Computed values

| formula | space group | functional | volume [Å³ per atom] |
|---|---|---|---|
| HfCuAl intermetallic | Amm2 | r²SCAN | 16 |
| CoAl$_{5}$ intermetallic | I4/mcm | r²SCAN | 15 |
| nickel gold silicide Ni$_{3}$AuSi$_{6}$ | R$\bar{3}$m | r²SCAN | 14 |
| zirconium titanium indium nitride ZrTiInN | P$\bar{3}$m1 | HSE06 | 16 |
| ZrGeTe3 | Pnma | r²SCAN | 34 |
| Ta16W11Os5 | Im-3m | r²SCAN | 16 |
| calcium bismuth oxide Ca$_{2}$Bi$_{2}$O$_{5}$ | P$\bar{1}$ | r²SCAN | 17 |
| technetium silicide Tc$_{5}$Si$_{3}$ | I4/mcm | PBEsol | 13 |